Relaxed structures from a DFT study of atomic O adsorbed on Ru(0001) precovered with 5.9 Cl per nm²

They can include metastable forms and reference structures, such as a clean host or a free molecule. Learned potentials proposed many of the starting structures, and made any amorphous part.

A slab (Cl6ORu64), relaxed in rev-vdW-DF2 with the first 32 atoms held:
71
Lattice="10.8425 0 0 -5.4212 9.3898 0 0 0 22.5" pbc="T T F"
Ru 0 1.565 6
Ru 2.711 1.565 6
Ru 5.421 1.565 6
Ru 8.132 1.565 6
Ru -1.355 3.912 6
Ru 1.355 3.912 6
Ru 4.066 3.912 6
Ru 6.777 3.912 6
Ru -2.711 6.26 6
Ru 0 6.26 6
Ru 2.711 6.26 6
Ru 5.421 6.26 6
Ru -4.066 8.607 6
Ru -1.355 8.607 6
Ru 1.355 8.607 6
Ru 4.066 8.607 6
Ru 1.355 0.783 8.138
Ru 4.066 0.783 8.138
Ru 6.777 0.783 8.138
Ru 9.487 0.783 8.138
Ru 0 3.13 8.138
Ru 2.711 3.13 8.138
Ru 5.421 3.13 8.138
Ru 8.132 3.13 8.138
Ru -1.355 5.477 8.138
Ru 1.355 5.477 8.138
Ru 4.066 5.477 8.138
Ru 6.777 5.477 8.138
Ru -2.711 7.825 8.138
Ru 0 7.825 8.138
Ru 2.711 7.825 8.138
Ru 5.421 7.825 8.138
Ru 5.415 1.563 10.244
Ru 8.146 1.543 10.287
Ru -0.006 1.56 10.269
Ru 2.717 1.556 10.272
Ru -1.347 3.913 10.253
Ru 1.356 3.916 10.274
Ru 4.073 3.907 10.26
Ru 6.774 3.908 10.268
Ru -2.702 6.263 10.264
Ru -0.001 6.26 10.265
Ru 2.723 6.267 10.282
Ru 5.417 6.274 10.303
Ru -4.072 8.597 10.296
Ru -1.355 8.604 10.276
Ru 1.364 8.598 10.276
Ru 4.07 8.606 10.292
Ru 1.371 0.826 12.332
Ru 4.084 0.783 12.321
Ru 6.731 0.811 12.313
Ru 0.002 3.121 12.309
Ru 5.415 3.091 12.309
Ru 8.151 3.137 12.297
Ru 2.732 3.159 12.31
Ru -1.379 5.447 12.316
Ru 4.057 5.402 12.336
Ru 1.334 5.5 12.311
Ru 6.794 5.457 12.306
Ru -2.73 7.838 12.332
Ru 0.005 7.805 12.309
Ru 9.502 0.862 12.41
Ru 2.632 7.786 12.392
Ru 5.502 7.791 12.433
O 4.024 8.595 13.508
Cl 5.441 1.477 14.281
Cl 0.149 1.791 14.318
Cl -2.65 4.6 14.263
Cl 1.172 7.071 14.308
Cl 3.334 4.314 14.388
Cl -3.888 7.792 14.432

A slab (Cl6ORu64), relaxed in rev-vdW-DF2 with the first 32 atoms held:
71
Lattice="10.8425 0 0 -5.4212 9.3898 0 0 0 22.5" pbc="T T F"
Ru 0 1.565 6
Ru 2.711 1.565 6
Ru 5.421 1.565 6
Ru 8.132 1.565 6
Ru -1.355 3.912 6
Ru 1.355 3.912 6
Ru 4.066 3.912 6
Ru 6.777 3.912 6
Ru -2.711 6.26 6
Ru 0 6.26 6
Ru 2.711 6.26 6
Ru 5.421 6.26 6
Ru -4.066 8.607 6
Ru -1.355 8.607 6
Ru 1.355 8.607 6
Ru 4.066 8.607 6
Ru 1.355 0.783 8.138
Ru 4.066 0.783 8.138
Ru 6.777 0.783 8.138
Ru 9.487 0.783 8.138
Ru 0 3.13 8.138
Ru 2.711 3.13 8.138
Ru 5.421 3.13 8.138
Ru 8.132 3.13 8.138
Ru -1.355 5.477 8.138
Ru 1.355 5.477 8.138
Ru 4.066 5.477 8.138
Ru 6.777 5.477 8.138
Ru -2.711 7.825 8.138
Ru 0 7.825 8.138
Ru 2.711 7.825 8.138
Ru 5.421 7.825 8.138
Ru -0.006 1.563 10.277
Ru 2.716 1.567 10.259
Ru 5.418 1.569 10.261
Ru 8.141 1.551 10.284
Ru -1.348 3.916 10.268
Ru 1.355 3.91 10.262
Ru 4.077 3.899 10.257
Ru 6.778 3.91 10.279
Ru -2.707 6.247 10.274
Ru 0.003 6.262 10.263
Ru 2.712 6.279 10.273
Ru 5.435 6.269 10.286
Ru -4.089 8.608 10.292
Ru -1.337 8.609 10.273
Ru 1.368 8.602 10.283
Ru 4.068 8.603 10.277
Ru 1.408 0.812 12.324
Ru 4.034 0.788 12.314
Ru 6.715 0.809 12.337
Ru -0.01 3.117 12.316
Ru 2.707 3.15 12.306
Ru 5.436 3.102 12.33
Ru 8.164 3.137 12.311
Ru 4.052 5.425 12.305
Ru -1.326 5.509 12.327
Ru 1.389 5.489 12.319
Ru 6.764 5.49 12.333
Ru -2.715 7.833 12.292
Ru 0.031 7.785 12.345
Ru 9.493 0.849 12.399
Ru 2.64 7.802 12.368
Ru 5.461 7.763 12.432
O 3.997 8.6 13.532
Cl 2.677 0.312 14.318
Cl -1.246 2.474 14.302
Cl 2.71 4.644 14.266
Cl 6.106 1.999 14.386
Cl 6.296 6.554 14.423
Cl -0.832 6.71 14.371

A slab (Cl6ORu64), relaxed in rev-vdW-DF2 with the first 32 atoms held:
71
Lattice="10.8425 0 0 -5.4212 9.3898 0 0 0 22.5" pbc="T T F"
Ru 0 1.565 6
Ru 2.711 1.565 6
Ru 5.421 1.565 6
Ru 8.132 1.565 6
Ru -1.355 3.912 6
Ru 1.355 3.912 6
Ru 4.066 3.912 6
Ru 6.777 3.912 6
Ru -2.711 6.26 6
Ru 0 6.26 6
Ru 2.711 6.26 6
Ru 5.421 6.26 6
Ru -4.066 8.607 6
Ru -1.355 8.607 6
Ru 1.355 8.607 6
Ru 4.066 8.607 6
Ru 1.355 0.783 8.138
Ru 4.066 0.783 8.138
Ru 6.777 0.783 8.138
Ru 9.487 0.783 8.138
Ru 0 3.13 8.138
Ru 2.711 3.13 8.138
Ru 5.421 3.13 8.138
Ru 8.132 3.13 8.138
Ru -1.355 5.477 8.138
Ru 1.355 5.477 8.138
Ru 4.066 5.477 8.138
Ru 6.777 5.477 8.138
Ru -2.711 7.825 8.138
Ru 0 7.825 8.138
Ru 2.711 7.825 8.138
Ru 5.421 7.825 8.138
Ru 4.071 3.903 10.243
Ru 8.144 1.548 10.301
Ru -0.006 1.555 10.268
Ru 2.721 1.556 10.269
Ru 5.418 1.566 10.266
Ru -1.352 3.911 10.256
Ru 1.355 3.909 10.27
Ru 6.783 3.897 10.282
Ru -2.695 6.262 10.262
Ru -0.003 6.257 10.264
Ru 2.714 6.269 10.274
Ru 5.417 6.272 10.282
Ru -4.063 8.603 10.29
Ru -1.353 8.61 10.283
Ru 1.368 8.605 10.284
Ru 4.062 8.614 10.286
Ru 1.387 0.817 12.332
Ru 4.084 0.771 12.334
Ru 6.713 0.816 12.339
Ru 0.004 3.105 12.306
Ru 2.745 3.145 12.305
Ru 5.393 3.146 12.316
Ru 8.165 3.14 12.332
Ru -1.368 5.427 12.328
Ru 4.06 5.417 12.308
Ru 1.348 5.491 12.302
Ru 6.778 5.504 12.293
Ru -2.733 7.82 12.329
Ru 0.004 7.793 12.314
Ru 9.501 0.861 12.414
Ru 2.634 7.773 12.392
Ru 5.477 7.792 12.385
O 4.03 8.596 13.503
Cl 0.276 1.693 14.315
Cl 4.025 3.983 14.284
Cl 1.294 6.866 14.307
Cl -3.998 7.126 14.306
Cl 5.393 0.695 14.388
Cl -2.099 4.334 14.383

A slab (Cl6ORu64), relaxed in rev-vdW-DF2 with the first 32 atoms held:
71
Lattice="10.8425 0 0 -5.4212 9.3898 0 0 0 22.5" pbc="T T F"
Ru 0 1.565 6
Ru 2.711 1.565 6
Ru 5.421 1.565 6
Ru 8.132 1.565 6
Ru -1.355 3.912 6
Ru 1.355 3.912 6
Ru 4.066 3.912 6
Ru 6.777 3.912 6
Ru -2.711 6.26 6
Ru 0 6.26 6
Ru 2.711 6.26 6
Ru 5.421 6.26 6
Ru -4.066 8.607 6
Ru -1.355 8.607 6
Ru 1.355 8.607 6
Ru 4.066 8.607 6
Ru 1.355 0.783 8.138
Ru 4.066 0.783 8.138
Ru 6.777 0.783 8.138
Ru 9.487 0.783 8.138
Ru 0 3.13 8.138
Ru 2.711 3.13 8.138
Ru 5.421 3.13 8.138
Ru 8.132 3.13 8.138
Ru -1.355 5.477 8.138
Ru 1.355 5.477 8.138
Ru 4.066 5.477 8.138
Ru 6.777 5.477 8.138
Ru -2.711 7.825 8.138
Ru 0 7.825 8.138
Ru 2.711 7.825 8.138
Ru 5.421 7.825 8.138
Ru 0.008 1.554 10.279
Ru 2.716 1.565 10.278
Ru 5.408 1.552 10.276
Ru 8.142 1.562 10.259
Ru -1.357 3.911 10.259
Ru 1.372 3.883 10.287
Ru 4.055 3.916 10.283
Ru 6.787 3.921 10.259
Ru -2.707 6.25 10.26
Ru -0.005 6.265 10.273
Ru 2.726 6.263 10.274
Ru 5.424 6.256 10.281
Ru -4.054 8.614 10.283
Ru -1.354 8.613 10.283
Ru 1.357 8.601 10.265
Ru 4.062 8.605 10.268
Ru 6.756 0.805 12.315
Ru 9.506 0.775 12.318
Ru 5.473 3.145 12.308
Ru 8.12 3.11 12.307
Ru -0.046 3.162 12.32
Ru -1.343 5.449 12.316
Ru 1.356 5.458 12.29
Ru 4.062 5.459 12.335
Ru 6.799 5.502 12.328
Ru -2.705 7.756 12.336
Ru 2.669 7.829 12.331
Ru 5.403 7.843 12.312
Ru 0.019 7.869 12.344
Ru 4.123 0.731 12.368
Ru 1.296 0.751 12.4
Ru 2.745 3.195 12.43
O 2.759 1.509 13.53
Cl 10.679 0.034 14.302
Cl 6.823 2.382 14.266
Cl -0.22 4.533 14.308
Cl 3.391 4.51 14.425
Cl -3.427 6.639 14.386
Cl 1.379 7.727 14.378

A slab (Cl6ORu64), relaxed in rev-vdW-DF2 with the first 32 atoms held:
71
Lattice="10.8425 0 0 -5.4212 9.3898 0 0 0 22.5" pbc="T T F"
Ru 0 1.565 6
Ru 2.711 1.565 6
Ru 5.421 1.565 6
Ru 8.132 1.565 6
Ru -1.355 3.912 6
Ru 1.355 3.912 6
Ru 4.066 3.912 6
Ru 6.777 3.912 6
Ru -2.711 6.26 6
Ru 0 6.26 6
Ru 2.711 6.26 6
Ru 5.421 6.26 6
Ru -4.066 8.607 6
Ru -1.355 8.607 6
Ru 1.355 8.607 6
Ru 4.066 8.607 6
Ru 1.355 0.783 8.138
Ru 4.066 0.783 8.138
Ru 6.777 0.783 8.138
Ru 9.487 0.783 8.138
Ru 0 3.13 8.138
Ru 2.711 3.13 8.138
Ru 5.421 3.13 8.138
Ru 8.132 3.13 8.138
Ru -1.355 5.477 8.138
Ru 1.355 5.477 8.138
Ru 4.066 5.477 8.138
Ru 6.777 5.477 8.138
Ru -2.711 7.825 8.138
Ru 0 7.825 8.138
Ru 2.711 7.825 8.138
Ru 5.421 7.825 8.138
Ru -1.358 3.918 10.24
Ru 0.012 1.552 10.278
Ru 2.717 1.551 10.287
Ru 5.413 1.557 10.27
Ru 8.135 1.557 10.27
Ru 1.365 3.895 10.278
Ru 4.067 3.912 10.281
Ru 6.779 3.914 10.263
Ru -2.701 6.251 10.265
Ru -0.003 6.267 10.281
Ru 2.725 6.264 10.262
Ru 5.424 6.256 10.281
Ru -4.06 8.617 10.285
Ru -1.358 8.616 10.304
Ru 1.36 8.603 10.26
Ru 4.069 8.6 10.273
Ru 6.757 0.8 12.309
Ru 9.506 0.768 12.314
Ru 5.465 3.142 12.325
Ru -0.06 3.161 12.308
Ru 8.163 3.151 12.301
Ru -1.352 5.455 12.316
Ru 1.383 5.46 12.293
Ru 4.045 5.455 12.328
Ru 6.768 5.484 12.312
Ru -2.721 7.76 12.331
Ru 0.029 7.841 12.341
Ru 2.672 7.836 12.33
Ru 5.428 7.804 12.323
Ru 1.258 0.751 12.415
Ru 4.144 0.75 12.413
Ru 2.713 3.189 12.375
O 2.701 1.538 13.499
Cl 5.698 1.772 14.32
Cl -1.359 3.958 14.276
Cl 2.796 4.717 14.303
Cl -3.947 6.892 14.291
Cl -0.203 0.519 14.415
Cl 1.366 7.787 14.386
